DFT results

ωB97X-D3(BJ) gives gaseous SiCl3(SH)⁺ (doublet, cation of: trichloro(sulfanyl)silane) a Hirshfeld spin population on the sulfanyl ligand of 0.91.